Calculations on Mo2WTaP4 (Pmm2) with vdW-DF-cx yield a calculated band gap of 0.00 eV. Calculations on Ni3RuGe3Si (Pm) ((001) biaxial strain, ε = -2.4%) with r2SCAN+rVV10 yield a calculated band gap of 0.00 eV. In experiments on unstrained SnTe (Fm-3m), the band gap is 0.3 eV (0 K). With B3PW91, we obtain for NaCl-type tin monotelluride (under uniaxial strain of +1.6% in the [110] direction) (remark: doubtful: the run may have ended in a false, metastable or unconverged electronic or spin state) a calculated band gap of 0.00 eV. With optB88-vdW, we obtain for Pt2Sn2S7Se (Cm) a calculated band gap of 1.01 eV.